With r2SCAN, we obtain for TaNbO2N2 (space group P21) a volume of 10.7 Å³/atom. With r2SCAN+rVV10, we obtain for MoAs (space group P-6m2, no. 187) a volume of 16.0 Å³/atom.